Relaxed structures from a DFT study of interstitial O near the interface of amorphous SiO2 on amorphous InGaZnO4 (model 2)

They can include metastable forms and reference structures, such as a clean host or a free molecule. Learned potentials proposed many of the starting structures, and made any amorphous part.

A periodic cell (Ga20In20O151Si35Zn20, charge -2), relaxed in r2SCAN:
246
Lattice="11 0 0 0 11 0 0 0 26.7144" pbc="T T T"
In 8.241 5.697 0.061
O 3.478 8.985 0.091
In 10.97 9.009 0.138
Zn 9.373 1.154 0.189
Zn 10.945 3.683 0.582
O 6.972 4.029 0.584
O 5.056 2.079 0.719
O 6.644 6.938 0.746
O 7.654 1.478 0.771
O 6.827 9.538 0.885
Zn 6.117 0.413 1.074
Ga 2.677 10.512 1.071
O 9.987 10.558 1.092
Zn 2.618 7.532 1.211
O 9.746 7.786 1.382
Zn 3.347 2.221 1.597
O 3.903 6.222 1.718
O 1.505 9.259 1.798
O 4.378 10.815 1.809
O 9.983 2.53 1.919
O 8.95 5.189 1.999
O 1.923 0.979 2.101
O 0.893 4.59 2.059
In 7.947 3.083 2.264
Zn 10.743 6.417 2.333
In 8.489 9.221 2.299
Zn 10.873 0.741 2.392
In 5.698 6.573 2.602
O 1.511 6.961 2.975
O 3.435 3.277 3.188
In 2.74 5.235 3.177
O 6.669 1.996 3.516
O 7.458 7.558 3.453
Ga 4.65 10.21 3.502
In 0.007 3.549 3.628
Ga 1.674 8.674 3.613
O 8.983 10.789 3.569
O 6.678 5.004 3.677
Ga 8.452 5.782 3.751
O 3.559 8.758 3.805
O 6.437 10.122 3.851
Zn 4.919 2.454 4.13
Zn 2.094 0.949 4.202
O 0.307 1.623 4.239
O 9.123 3.964 4.372
O 10.034 6.578 4.357
O 3.977 0.623 4.516
Ga 7.447 0.602 4.457
O 4.391 6.221 4.465
O 0.993 10.053 4.636
Zn 10.208 0.136 5.089
O 1.523 4.627 5.105
Zn 6.908 8.575 5.121
Ga 5.739 5.141 5.342
Ga 3.702 7.691 5.48
O 1.77 7.777 5.619
O 8.698 1.27 5.704
O 4.61 3.636 5.734
In 0.261 6.282 6.027
O 5.029 8.983 6.029
Ga 2.767 3.621 6.128
O 6.628 6.716 6.197
O 8.258 9.514 6.157
O 6.2 0.95 6.325
O 2.42 1.794 6.338
In 9.034 3.221 6.36
O 7.077 4.223 6.442
In 4.336 0.04 6.53
Ga 1.11 9.463 6.471
O 0.002 10.95 6.942
O 9.573 5.304 7.137
O 3.952 6.68 7.093
Zn 7.876 0.362 7.303
Zn 6.142 2.698 7.266
Ga 7.749 5.775 7.347
O 2.692 9.899 7.307
Ga 0.91 1.464 7.406
O 10.861 2.97 7.436
Zn 5.551 7.741 7.528
O 10.871 8.323 7.492
Ga 9.064 8.816 7.594
O 2.771 4.085 7.919
O 8.052 2.265 8.149
O 1.062 6.097 8.215
Ga 2.95 5.906 8.38
O 8.223 7.386 8.408
O 4.422 0.599 8.631
Zn 10.953 4.521 8.572
O 8.39 10.111 8.823
Zn 3.336 2.466 8.852
O 5.405 3.06 9.026
O 1.648 1.414 9.113
O 7.192 5.237 9.114
O 5.411 8.694 9.127
Ga 0.656 7.793 9.229
In 3.541 9.698 9.194
O 2.567 7.75 9.615
Ga 8.614 2.708 9.804
Ga 8.721 6.17 9.844
Ga 5.644 4.641 9.935
O 4.126 5.711 9.859
Zn 9.868 10.577 10.009
O 0.502 9.553 10.075
O 9.51 4.386 10.166
O 9.944 1.504 10.254
O 10.343 7.055 10.295
In 7.08 8.964 10.278
In 5.299 1.336 10.421
Ga 0.692 1.988 10.539
O 3.687 2.6 10.862
O 1.057 3.779 10.933
O 7.365 2.173 11.117
Ga 3.672 7.079 11.148
O 3.5 10.564 11.098
O 7.883 7.13 11.209
O 6.124 10.622 11.338
O 8.761 9.745 11.546
Ga 2.774 3.895 11.675
O 5.889 4.734 11.783
In 1.575 10.094 11.766
Zn 10.597 4.693 11.907
O 5.275 7.835 11.92
O 0.914 1.08 12.124
O 2.964 5.675 12.271
In 9.668 7.946 12.259
O 2.697 8.255 12.343
In 7.7 0.426 12.405
Zn 6.923 3.387 12.684
In 6.681 6.417 12.78
In 4.421 9.637 12.768
O 10.757 6.287 12.914
Zn 1.457 7.019 13.185
O 0.286 9.064 13.335
O 6.22 1.816 13.51
O 2.666 3.384 13.459
O 10.354 3.46 13.646
O 8.078 4.73 13.566
O 2.433 10.493 13.844
O 8.98 0.727 13.899
In 0.983 2.106 13.887
O 8.151 7.593 13.855
O 5.592 10.453 14.241
In 3.488 5.073 14.271
O 5.295 6.206 14.452
Si 1.13 9.847 14.513
Si 9.185 4.098 14.599
Si 5.635 0.975 14.772
O 0.166 0.054 15.056
O 2.17 6.466 15.113
O 4.18 1.531 15.246
Si 9.527 10.985 15.188
Si 8.147 8.116 15.379
O 8.953 9.501 15.393
O 8.311 3.044 15.482
O 1.654 2.47 15.746
Si 5.295 7.231 15.739
O 4.014 8.217 15.651
O 9.861 5.025 15.777
O 6.584 8.161 15.835
O 1.425 8.887 15.78
O 6.607 1.152 16.081
Si 3.182 2.403 16.143
Si 2.508 7.737 16.073
O 3.907 3.971 16.176
O 9.194 0.795 16.541
Si 7.989 1.866 16.532
O 8.825 7.227 16.529
O 5.099 6.22 16.996
Si 9.397 5.843 17.098
Si 4.658 4.736 17.452
O 3.18 1.918 17.676
O 2.534 7.476 17.656
O 5.932 3.906 17.912
O 8.268 5.06 17.958
O 7.969 2.423 18.051
O 10.563 6.227 18.155
O 0.736 0.768 18.4
Si 7.413 3.839 18.574
O 3.615 4.803 18.655
Si 2.013 1.75 18.777
O 1.392 3.179 19.21
Si 2.596 7.875 19.221
O 9.828 9.788 19.269
O 3.005 9.417 19.46
Si 10.843 0.045 19.562
Si 10.842 6.551 19.727
O 1.164 7.47 19.834
O 2.866 1.049 19.97
O 3.699 7.005 20.01
O 7.375 3.888 20.183
Si 3.76 5.404 20.163
O 9.953 1.144 20.373
O 0.037 5.109 20.461
O 9.697 7.45 20.454
Si 2.546 10.565 20.526
Si 1.194 3.975 20.61
Si 9.283 9.01 20.638
O 0.951 10.445 20.591
O 5.161 5.051 20.795
O 2.55 4.774 21.005
O 7.695 9.078 20.996
Si 6.507 4.464 21.44
O 0.944 2.826 21.703
Si 9.423 0.614 21.828
O 7.802 0.573 21.905
O 9.837 9.997 21.858
O 3.157 10.408 21.98
O 7.261 5.673 22.167
Si 7.238 10.062 22.245
O 5.644 9.985 22.283
O 6.114 3.3 22.473
O 10.063 1.545 22.973
Si 4.376 10.688 22.993
O 4.72 1.238 23.195
Si 0.47 2.35 23.17
O 9.456 4.973 23.34
O 8.803 7.447 23.397
Si 8.16 5.95 23.492
Si 5.222 2.69 23.674
O 7.812 9.761 23.73
O 1.462 1.369 23.989
O 3.858 3.558 23.955
O 0.48 3.678 24.068
O 0.596 6.328 24.127
Si 10.654 5.014 24.41
Si 8.84 8.7 24.435
O 3.98 10.044 24.399
O 3.048 7.566 24.594
O 7.421 5.65 24.863
O 10.254 9.256 24.9
O 6.104 2.625 25.033
Si 1.81 6.665 25.156
Si 3.981 8.714 25.317
Si 3.303 3.922 25.445
O 5.544 8.296 25.433
O 2.336 5.18 25.535
Si 1.409 1.435 25.635
O 8.117 8.166 25.801
O 10.155 4.955 25.969
O 2.513 2.617 26.105
O 10.973 1.991 26.153
O 1.782 10.999 26.218
O 4.58 4.289 26.334
O 1.227 7.32 26.503
Si 5.798 3.212 26.55
Si 6.691 8.291 26.571

A periodic cell (Ga20In20O151Si35Zn20, net moment 2 μB), relaxed in r2SCAN:
246
Lattice="11 0 0 0 11 0 0 0 26.7144" pbc="T T T"
Zn 9.396 1.194 0.012
In 8.248 5.599 0.034
O 3.497 8.995 0.128
In 10.93 9.041 0.17
O 7.196 3.761 0.537
O 5.264 1.964 0.638
Zn 10.885 3.648 0.646
Zn 6.043 0.207 0.757
O 6.648 6.812 0.758
O 6.702 9.388 0.969
Ga 2.649 10.486 1.071
O 9.844 10.62 1.062
Zn 2.597 7.538 1.209
Zn 3.547 2.132 1.534
O 9.769 7.881 1.494
O 3.893 6.224 1.683
O 9.634 2.474 1.755
O 1.447 9.299 1.82
O 4.354 10.898 1.791
O 8.94 5.31 2.042
O 2.059 1.019 2.135
O 0.828 4.53 2.107
Zn 10.74 6.431 2.341
In 8.404 9.2 2.345
Zn 10.389 0.767 2.514
In 7.91 3.379 2.573
In 5.66 6.599 2.612
O 1.522 6.956 2.928
O 3.57 3.3 3.024
In 2.741 5.21 3.122
O 6.653 1.986 3.458
O 7.412 7.591 3.487
Ga 4.65 10.223 3.483
Ga 1.657 8.661 3.629
O 8.937 10.805 3.569
O 6.716 5.02 3.662
In 0.056 3.58 3.756
Ga 8.459 5.951 3.794
O 3.564 8.761 3.752
O 6.436 10.14 3.841
O 0.2 1.575 4.086
Zn 4.889 2.414 4.135
Zn 2.015 0.89 4.25
O 9.136 4.006 4.381
O 4.4 6.21 4.423
O 10.06 6.641 4.399
O 3.954 0.609 4.517
Ga 7.378 0.646 4.522
O 0.975 10.06 4.644
O 1.536 4.628 5.056
Zn 10.124 0.024 5.174
Zn 6.903 8.616 5.176
Ga 5.721 5.131 5.345
Ga 3.708 7.68 5.451
O 1.783 7.784 5.569
O 8.709 1.308 5.692
O 4.575 3.625 5.677
O 5.041 8.965 6.001
Ga 2.746 3.622 6.125
In 0.242 6.329 6.103
O 8.365 9.532 6.089
O 2.288 1.812 6.186
O 6.627 6.709 6.16
O 6.234 0.941 6.27
In 9.032 3.249 6.405
O 7.049 4.211 6.419
Ga 1.123 9.467 6.48
In 4.38 10.998 6.53
O 3.957 6.64 7.037
O 0.002 10.948 6.954
O 9.554 5.303 7.127
Zn 7.926 0.402 7.342
Zn 6.158 2.685 7.291
Ga 7.737 5.78 7.337
O 2.714 9.892 7.283
Ga 0.889 1.479 7.408
O 10.882 3.01 7.41
Zn 5.535 7.702 7.532
O 10.883 8.309 7.458
Ga 9.068 8.821 7.593
O 2.78 4.083 7.897
O 8.049 2.28 8.15
O 1.061 6.082 8.187
Ga 2.955 5.921 8.37
O 8.208 7.391 8.368
O 4.438 0.614 8.588
Zn 10.98 4.501 8.653
O 8.386 10.112 8.796
Zn 3.353 2.494 8.869
O 5.404 3.059 9.021
O 1.678 1.429 9.075
O 7.186 5.24 9.084
O 5.413 8.73 9.073
Ga 0.662 7.804 9.233
In 3.535 9.713 9.195
O 2.572 7.737 9.561
Ga 8.61 2.696 9.83
O 4.149 5.732 9.822
Ga 8.713 6.17 9.829
Ga 5.651 4.642 9.933
O 0.507 9.567 10.041
Zn 9.842 10.568 10.039
O 9.975 1.502 10.165
O 9.498 4.382 10.158
O 10.328 7.065 10.251
In 7.038 8.944 10.306
In 5.283 1.337 10.438
Ga 0.71 1.985 10.516
O 3.682 2.618 10.853
O 1.05 3.8 10.851
O 7.363 2.149 11.117
Ga 3.687 7.073 11.138
O 3.492 10.588 11.078
O 7.877 7.12 11.19
O 6.099 10.618 11.319
O 8.732 9.737 11.534
Ga 2.749 3.905 11.668
O 5.905 4.732 11.764
In 1.565 10.104 11.752
Zn 10.591 4.67 11.918
O 5.293 7.855 11.877
O 0.916 1.095 12.102
O 2.982 5.675 12.252
In 9.659 7.942 12.258
O 2.7 8.257 12.293
In 7.632 0.39 12.459
Zn 6.937 3.387 12.685
In 6.683 6.411 12.781
In 4.397 9.635 12.774
O 10.775 6.294 12.866
Zn 1.468 7.026 13.181
O 0.294 9.062 13.306
O 2.615 3.395 13.438
O 6.184 1.838 13.497
O 8.09 4.742 13.537
O 10.354 3.471 13.625
O 8.154 7.593 13.834
O 2.44 10.48 13.814
O 8.998 0.745 13.858
In 0.96 2.096 13.894
O 5.627 10.471 14.194
In 3.471 5.058 14.279
O 5.279 6.206 14.421
Si 1.132 9.845 14.493
Si 9.186 4.111 14.587
Si 5.625 0.987 14.77
O 0.169 0.062 15.015
O 2.168 6.479 15.093
Si 9.526 -0.001 15.157
O 4.163 1.507 15.252
O 8.939 9.52 15.342
O 8.305 3.049 15.447
Si 8.152 8.124 15.361
O 4.016 8.224 15.618
O 1.648 2.457 15.744
Si 5.291 7.226 15.717
O 9.859 5.037 15.76
O 6.587 8.147 15.808
O 1.423 8.893 15.759
O 6.612 1.161 16.061
Si 2.512 7.749 16.061
Si 3.171 2.386 16.157
O 3.893 3.956 16.17
O 9.201 0.81 16.508
Si 7.994 1.878 16.511
O 8.858 7.255 16.505
O 5.084 6.211 16.964
Si 9.395 5.859 17.084
Si 4.649 4.732 17.442
O 2.542 7.502 17.642
O 3.169 1.911 17.691
O 5.92 3.898 17.9
O 8.235 5.086 17.908
O 7.983 2.443 18.025
O 10.545 6.215 18.164
O 0.73 0.775 18.436
Si 7.41 3.854 18.543
O 3.611 4.815 18.648
Si 2.013 1.751 18.806
O 1.398 3.183 19.235
Si 2.588 7.896 19.212
O 9.825 9.799 19.303
O 2.998 9.434 19.472
Si 10.842 0.052 19.6
Si 10.839 6.559 19.73
O 1.15 7.494 19.812
O 2.866 1.056 20.006
O 3.685 7.023 20.003
O 7.391 3.911 20.152
Si 3.767 5.425 20.15
O 9.957 1.141 20.433
O 0.059 5.129 20.482
O 9.692 7.448 20.472
Si 1.214 3.994 20.626
O 0.948 10.452 20.632
Si 2.543 10.568 20.551
Si 9.284 9.008 20.661
O 5.188 5.107 20.765
O 2.581 4.777 21.017
O 7.695 9.084 21.021
Si 6.513 4.477 21.399
O 0.961 2.857 21.738
Si 9.449 0.595 21.885
O 9.839 9.972 21.904
O 7.829 0.569 22
O 3.144 10.399 22.016
O 7.282 5.645 22.182
O 5.644 10.023 22.296
Si 7.24 10.057 22.273
O 6.078 3.292 22.4
O 10.121 1.51 23.034
Si 4.37 10.698 23.009
O 4.669 1.257 23.236
Si 0.51 2.347 23.191
O 9.455 4.916 23.396
Si 8.164 5.905 23.512
O 8.835 7.391 23.476
Si 5.23 2.706 23.63
O 7.767 9.683 23.761
O 1.527 1.391 24.023
O 3.915 3.617 24.009
O 0.509 3.652 24.134
O 0.618 6.28 24.178
Si 10.665 4.979 24.445
O 4.023 10.045 24.439
Si 8.82 8.672 24.473
O 3.017 7.58 24.632
O 7.389 5.603 24.874
O 6.181 2.647 24.956
O 10.217 9.269 24.955
Si 1.81 6.65 25.208
Si 3.974 8.705 25.332
Si 3.379 3.942 25.506
O 5.515 8.209 25.466
O 2.413 5.199 25.643
Si 1.477 1.466 25.657
O 8.113 8.13 25.863
O 10.165 4.938 26.013
O 1.776 0.012 26.248
O 0.056 2.025 26.218
O 2.624 2.599 26.158
O 7.62 0.735 26.413
O 4.68 4.236 26.42
Si 5.908 3.168 26.48
O 1.196 7.329 26.537
Si 6.667 8.169 26.583

A periodic cell (Ga20In20O151Si35Zn20, charge -1, net moment 1 μB), relaxed in r2SCAN:
246
Lattice="11 0 0 0 11 0 0 0 26.7144" pbc="T T T"
In 8.228 5.577 0.042
Zn 9.377 1.192 0.104
O 3.463 8.997 0.109
In 10.936 9.029 0.149
O 7.169 3.743 0.561
Zn 10.897 3.653 0.634
O 5.179 1.982 0.705
Zn 5.994 0.22 0.826
O 6.652 6.812 0.755
O 6.741 9.396 0.979
Ga 2.61 10.509 1.085
O 9.911 10.611 1.072
Zn 2.604 7.545 1.213
O 9.77 7.863 1.471
Zn 3.406 2.147 1.571
O 3.909 6.244 1.7
O 9.709 2.478 1.788
O 1.45 9.261 1.814
O 4.317 10.844 1.799
O 8.937 5.297 2.039
O 1.881 1 2.095
O 0.836 4.556 2.091
Zn 10.756 6.436 2.327
In 8.471 9.249 2.337
Zn 10.769 0.796 2.395
In 7.952 3.363 2.583
In 5.676 6.629 2.625
O 1.527 6.946 2.964
O 3.495 3.296 3.091
In 2.762 5.228 3.145
O 6.666 1.999 3.457
O 7.431 7.612 3.485
Ga 4.64 10.228 3.486
Ga 1.66 8.663 3.627
O 8.965 10.836 3.568
In 0.067 3.602 3.743
O 6.723 5.036 3.671
Ga 8.463 5.967 3.784
O 3.561 8.762 3.781
O 6.426 10.153 3.843
Zn 4.902 2.441 4.115
Zn 2.051 0.918 4.176
O 0.255 1.638 4.188
O 9.148 4.023 4.389
O 4.413 6.232 4.445
O 10.062 6.652 4.399
O 3.958 0.634 4.5
Ga 7.419 0.636 4.477
O 0.99 10.073 4.629
Zn 10.179 0.141 5.105
O 1.539 4.641 5.097
Zn 6.882 8.639 5.163
Ga 5.738 5.149 5.35
Ga 3.706 7.704 5.468
O 1.777 7.8 5.595
O 8.693 1.32 5.696
O 4.602 3.644 5.694
O 5.024 8.999 6.025
Ga 2.772 3.629 6.139
In 0.259 6.329 6.088
O 8.286 9.551 6.144
O 6.633 6.727 6.18
O 6.207 0.965 6.285
O 2.394 1.806 6.293
In 9.04 3.248 6.402
O 7.07 4.23 6.432
In 4.329 0.065 6.522
Ga 1.11 9.489 6.468
O 10.998 10.974 6.933
O 9.568 5.311 7.142
O 3.956 6.672 7.061
Zn 7.891 0.386 7.31
Zn 6.155 2.7 7.276
Ga 7.746 5.792 7.347
O 2.693 9.917 7.298
Ga 0.914 1.48 7.41
O 10.889 3.004 7.421
Zn 5.543 7.738 7.53
O 10.875 8.334 7.473
Ga 9.063 8.836 7.598
O 2.787 4.103 7.917
O 8.055 2.279 8.154
O 1.062 6.103 8.201
Ga 2.957 5.934 8.381
O 8.221 7.4 8.392
O 4.435 0.617 8.613
Zn 10.972 4.52 8.621
O 8.386 10.124 8.819
Zn 3.347 2.493 8.867
O 5.41 3.071 9.021
O 1.667 1.431 9.102
O 7.195 5.248 9.101
O 5.412 8.711 9.11
Ga 0.66 7.814 9.232
In 3.544 9.716 9.19
O 2.571 7.751 9.584
Ga 8.613 2.709 9.823
O 4.146 5.737 9.843
Ga 8.722 6.179 9.841
Ga 5.652 4.651 9.935
Zn 9.852 10.583 10.033
O 0.504 9.572 10.059
O 9.962 1.513 10.218
O 9.508 4.391 10.166
O 10.341 7.069 10.276
In 7.064 8.963 10.294
In 5.298 1.346 10.427
Ga 0.703 1.994 10.534
O 3.695 2.621 10.861
O 1.058 3.798 10.895
O 7.366 2.166 11.122
Ga 3.686 7.084 11.146
O 3.497 10.58 11.087
O 7.884 7.132 11.204
O 6.111 10.628 11.33
O 8.748 9.747 11.548
Ga 2.765 3.905 11.677
O 5.903 4.741 11.775
In 1.572 10.105 11.76
Zn 10.596 4.684 11.919
O 5.288 7.852 11.906
O 0.919 1.093 12.118
O 2.979 5.68 12.265
In 9.667 7.95 12.264
O 2.7 8.261 12.316
In 7.663 0.412 12.441
Zn 6.931 3.394 12.688
In 6.685 6.421 12.784
In 4.411 9.644 12.77
O 10.769 6.295 12.894
Zn 1.467 7.026 13.183
O 0.295 9.068 13.322
O 6.206 1.835 13.511
O 2.642 3.394 13.453
O 10.356 3.468 13.64
O 8.085 4.738 13.56
O 2.442 10.489 13.831
O 8.99 0.732 13.887
In 0.974 2.104 13.897
O 8.157 7.594 13.851
O 5.613 10.468 14.217
In 3.482 5.069 14.28
O 5.29 6.209 14.442
Si 1.136 9.848 14.505
Si 9.188 4.106 14.599
Si 5.633 0.985 14.775
O 0.173 0.061 15.038
O 2.171 6.476 15.106
Si 9.531 10.989 15.179
O 4.173 1.521 15.255
Si 8.151 8.119 15.377
O 8.959 9.504 15.378
O 8.314 3.044 15.472
O 4.016 8.224 15.641
Si 5.295 7.232 15.732
O 1.654 2.466 15.752
O 9.863 5.031 15.775
O 6.585 8.162 15.822
O 1.426 8.893 15.772
O 6.612 1.155 16.075
Si 2.512 7.745 16.072
Si 3.179 2.396 16.157
O 3.904 3.965 16.178
O 9.201 0.798 16.531
Si 7.996 1.869 16.526
O 8.829 7.232 16.527
O 5.095 6.219 16.985
Si 9.4 5.849 17.099
Si 4.66 4.736 17.45
O 3.177 1.913 17.69
O 2.537 7.489 17.654
O 5.936 3.905 17.902
O 7.978 2.425 18.044
O 8.268 5.064 17.953
O 10.562 6.229 18.16
O 0.735 0.77 18.422
Si 7.416 3.839 18.565
O 3.621 4.804 18.656
Si 2.015 1.747 18.797
O 1.397 3.178 19.227
Si 2.598 7.882 19.223
O 9.827 9.793 19.286
O 3.007 9.421 19.474
Si 10.843 0.046 19.584
Si 10.845 6.555 19.731
O 1.166 7.474 19.834
O 2.866 1.048 19.995
O 3.703 7.01 20.006
O 7.376 3.882 20.174
Si 3.765 5.41 20.161
O 9.958 1.138 20.411
O 0.043 5.115 20.471
O 9.698 7.449 20.465
Si 2.545 10.561 20.545
Si 1.202 3.984 20.62
Si 9.284 9.007 20.65
O 0.95 10.441 20.612
O 5.168 5.062 20.796
O 2.56 4.78 21.012
O 7.695 9.08 21.005
Si 6.507 4.454 21.428
O 0.954 2.844 21.726
Si 9.442 0.598 21.865
O 9.839 9.977 21.885
O 7.822 0.566 21.965
O 3.142 10.396 22.009
O 7.273 5.643 22.177
O 5.641 10.017 22.273
Si 7.237 10.055 22.258
O 6.1 3.281 22.452
O 10.102 1.519 23.011
Si 4.371 10.687 23.004
O 4.673 1.246 23.226
Si 0.497 2.346 23.186
O 9.454 4.929 23.379
Si 8.156 5.906 23.509
O 8.808 7.396 23.452
Si 5.225 2.687 23.665
O 7.772 9.696 23.744
O 1.507 1.385 24.011
O 3.904 3.6 24.01
O 0.499 3.659 24.112
O 0.615 6.285 24.167
Si 10.658 4.986 24.437
O 4.025 10.025 24.421
Si 8.814 8.671 24.462
O 3.028 7.561 24.623
O 7.388 5.591 24.869
O 10.223 9.247 24.924
O 6.138 2.61 25.01
Si 1.812 6.646 25.201
Si 3.972 8.698 25.338
Si 3.361 3.929 25.508
O 5.518 8.22 25.484
O 2.393 5.185 25.626
Si 1.45 1.449 25.651
O 8.108 8.131 25.845
O 10.153 4.936 25.999
O 2.591 2.594 26.146
O 0.028 2.019 26.196
O 1.765 10.991 26.216
O 4.655 4.244 26.419
O 7.591 0.77 26.511
Si 5.858 3.148 26.536
O 1.198 7.314 26.531
Si 6.679 8.183 26.599

A periodic cell (Ga20In20O151Si35Zn20, charge -2), relaxed in r2SCAN:
246
Lattice="11 0 0 0 11 0 0 0 26.7144" pbc="T T T"
In 8.165 5.539 0.007
O 3.448 8.982 0.046
In 0.006 9.091 0.101
Zn 9.176 1.248 0.153
O 7.322 1.446 0.17
Zn 10.903 3.642 0.583
O 5.013 1.84 0.725
O 7.078 3.856 0.661
O 6.656 6.86 0.716
O 6.86 9.447 0.899
Zn 6.02 0.201 0.953
O 9.892 10.652 1.008
Ga 2.67 10.501 1.077
Zn 2.619 7.549 1.194
O 9.847 7.906 1.424
Zn 3.315 2.284 1.483
O 3.906 6.238 1.698
O 1.486 9.258 1.803
O 4.354 10.614 1.832
O 9.786 2.539 1.88
O 0.868 4.552 2.033
O 8.965 5.336 2.014
O 1.917 0.993 2.064
Zn 10.765 6.417 2.227
Zn 10.831 0.796 2.297
In 8.534 9.254 2.284
In 7.936 3.36 2.545
In 5.697 6.591 2.577
O 1.5 6.93 2.964
O 3.423 3.279 3.12
In 2.749 5.233 3.144
O 7.435 7.615 3.44
O 6.668 2.013 3.487
Ga 4.633 10.162 3.545
In 0.028 3.559 3.634
Ga 1.639 8.645 3.609
O 8.962 10.823 3.551
O 6.738 5.038 3.66
Ga 8.482 5.979 3.756
O 3.524 8.723 3.836
O 6.424 10.143 3.866
Zn 2.074 0.916 4.121
Zn 4.881 2.425 4.06
O 0.289 1.617 4.163
Ga 7.43 0.624 4.45
O 9.157 4.04 4.38
O 4.415 6.211 4.441
O 10.037 6.7 4.417
O 3.954 0.618 4.495
O 0.978 10.042 4.622
Zn 10.203 0.145 5.056
O 1.517 4.615 5.086
Zn 6.899 8.617 5.129
Ga 5.744 5.133 5.323
Ga 3.694 7.676 5.474
O 1.763 7.765 5.626
O 8.699 1.303 5.677
O 4.608 3.623 5.677
In 0.258 6.285 6.046
O 5.019 8.989 6.022
Ga 2.771 3.611 6.105
O 6.641 6.72 6.167
O 8.267 9.538 6.153
O 6.199 0.949 6.302
O 2.418 1.787 6.32
In 9.043 3.235 6.368
O 7.071 4.221 6.421
In 4.315 0.062 6.515
Ga 1.101 9.462 6.456
O 10.991 10.956 6.915
O 3.967 6.659 7.071
Zn 6.146 2.69 7.246
O 9.568 5.294 7.152
Zn 7.887 0.366 7.281
Ga 7.746 5.779 7.331
O 2.68 9.907 7.295
Ga 0.913 1.456 7.392
O 10.877 2.973 7.423
Zn 5.558 7.739 7.508
O 10.87 8.326 7.492
Ga 9.066 8.822 7.588
O 2.787 4.08 7.893
O 8.056 2.264 8.134
O 1.064 6.085 8.204
Ga 2.954 5.902 8.362
O 8.217 7.39 8.393
O 4.424 0.595 8.614
Zn 10.964 4.506 8.589
Zn 3.337 2.463 8.835
O 8.386 10.113 8.816
O 5.41 3.051 9.005
O 1.653 1.405 9.096
O 7.188 5.237 9.092
O 5.408 8.68 9.113
Ga 0.657 7.789 9.219
In 3.543 9.691 9.173
O 2.57 7.741 9.589
Ga 8.611 2.695 9.796
O 4.13 5.704 9.839
Ga 8.721 6.161 9.825
Ga 5.645 4.631 9.916
Zn 9.861 10.567 10.009
O 0.497 9.544 10.065
O 9.947 1.496 10.235
O 9.502 4.373 10.159
O 10.343 7.041 10.275
In 7.079 8.95 10.262
In 5.299 1.327 10.406
Ga 0.694 1.976 10.521
O 3.69 2.596 10.84
O 1.054 3.775 10.896
O 7.362 2.154 11.104
Ga 3.679 7.068 11.128
O 3.501 10.556 11.077
O 7.885 7.117 11.192
O 6.119 10.609 11.32
O 8.756 9.729 11.536
Ga 2.769 3.886 11.653
In 1.578 10.085 11.748
O 5.893 4.72 11.763
Zn 10.592 4.675 11.895
O 5.28 7.822 11.903
O 0.919 1.071 12.105
O 2.969 5.662 12.25
In 9.67 7.931 12.244
O 2.7 8.242 12.316
In 7.686 0.405 12.402
Zn 6.922 3.372 12.669
In 4.422 9.623 12.747
In 6.686 6.401 12.763
O 10.762 6.274 12.892
Zn 1.463 7.003 13.161
O 0.293 9.049 13.314
O 2.659 3.37 13.434
O 6.212 1.805 13.495
O 8.082 4.713 13.543
O 10.357 3.445 13.624
O 8.158 7.57 13.839
O 2.44 10.477 13.822
O 8.991 0.71 13.873
In 0.983 2.089 13.872
O 5.596 10.44 14.219
In 3.493 5.051 14.251
O 5.301 6.182 14.433
Si 1.138 9.829 14.492
Si 9.187 4.08 14.578
Si 5.632 0.96 14.759
O 0.173 0.037 15.033
O 2.174 6.45 15.078
O 4.178 1.512 15.241
Si 9.534 10.966 15.163
O 8.312 3.018 15.45
Si 8.157 8.095 15.363
O 8.958 9.483 15.365
O 4.022 8.194 15.629
O 1.652 2.451 15.73
Si 5.303 7.206 15.722
O 9.859 5.003 15.759
O 6.593 8.134 15.818
O 1.435 8.87 15.757
Si 2.514 7.715 16.046
O 6.612 1.129 16.06
Si 3.178 2.386 16.136
O 3.898 3.955 16.159
O 9.2 0.775 16.515
Si 7.995 1.844 16.505
O 8.846 7.213 16.512
O 5.106 6.196 16.978
Si 9.396 5.82 17.082
Si 4.658 4.714 17.435
O 2.532 7.434 17.622
O 3.174 1.91 17.67
O 5.928 3.868 17.876
O 8.248 5.044 17.921
O 7.981 2.404 18.02
O 10.558 6.179 18.15
O 0.737 0.759 18.394
Si 7.409 3.813 18.542
O 3.623 4.784 18.644
Si 2.017 1.731 18.782
O 1.404 3.156 19.235
Si 2.594 7.854 19.184
O 9.826 9.773 19.255
O 2.998 9.399 19.398
Si 10.845 0.026 19.553
Si 10.848 6.524 19.717
O 1.163 7.455 19.799
O 2.875 1.016 19.962
O 3.696 6.997 19.982
O 7.375 3.85 20.146
Si 3.779 5.398 20.147
O 9.968 1.123 20.377
O 9.703 7.428 20.436
O 0.065 5.096 20.47
Si 2.552 10.524 20.495
Si 1.221 3.962 20.633
Si 9.291 8.988 20.625
O 0.956 10.411 20.567
O 5.2 5.086 20.753
O 2.585 4.757 21.005
O 7.705 9.055 20.986
Si 6.517 4.44 21.405
O 0.972 2.828 21.742
Si 9.441 0.585 21.83
O 9.852 9.967 21.847
O 7.821 0.543 21.913
O 3.165 10.321 21.941
O 7.324 5.621 22.121
Si 7.25 10.033 22.241
O 5.658 9.964 22.269
O 6.077 3.28 22.413
O 10.087 1.511 22.974
Si 4.372 10.659 22.954
O 4.658 1.224 23.099
Si 0.49 2.315 23.195
O 9.512 4.948 23.337
O 8.836 7.404 23.381
Si 8.199 5.905 23.458
Si 5.225 2.642 23.635
O 7.82 9.706 23.721
O 1.462 1.328 24.028
O 3.891 3.521 23.998
O 0.484 3.612 24.135
O 0.707 6.212 24.174
Si 10.684 4.969 24.436
Si 8.861 8.656 24.421
O 3.992 10.018 24.369
O 3.092 7.514 24.594
O 7.416 5.592 24.802
O 6.168 2.483 24.921
O 10.271 9.227 24.872
Si 1.901 6.582 25.215
Si 3.993 8.692 25.294
O 5.562 8.29 25.443
Si 3.47 3.849 25.543
Si 1.39 1.421 25.673
O 2.533 5.152 25.663
O 8.147 8.105 25.788
O 10.134 4.932 25.979
O 2.529 2.574 26.15
O 10.957 1.972 26.214
O 1.712 10.955 26.242
O 4.793 3.989 26.407
O 1.239 7.289 26.506
Si 6.083 2.763 26.576
Si 6.727 8.221 26.553
